Calculated properties

Calculations on CH3CH2OH adsorbed on the (0001) surface of ruthenium precovered with 1.3 cod per nm² (1.59 nm² cell, cod: 1,5-cyclooctadiene) with rev-vdW-DF2 yield a longest C-H bond length in the adsorbate of 1.11 angstrom, a C–C bond length in the adsorbate of 1.51 angstrom, a d_C–O of the adsorbed species of 1.45 angstrom and a d_O–H of the adsorbed species of 0.99 angstrom.